Calculated properties

r2SCAN+rVV10 run on Ga5InN6 (space group P3m1), +0.5% biaxial strain in the (0001) plane finished: effective mass of electrons = 0.16 m_0
PBEsol run on Sc2Y2AlN5 (space group R3m), +0.75% biaxial strain in the (0001) plane finished: strain energy E_s = 1.693 meV/atom, average in-plane stress (tensile positive) = 3.198 GPa